PBEsol run on HfSnO₄ (001) [P2₁/c, monoclinic], 10.8 Å film finished: electron affinity = 4.54 eV
HSE06@PBE run on zincblende GaN (110) [F-43m, cubic], 9.6 Å film finished: electron affinity = 4.03 eV; vs lab value: GaN (P63mc): electron affinity = 4.1 eV